Simulation summary

tetragonal KLaO6TiZr in I-4 by DFT-PBEsol (remark: doubtful: the cell and its end members may not have kept one structure) -> mixing energy relative to KLaZr2O6 and KLaTi2O6 in the I-42m structure 9.932 meV/atom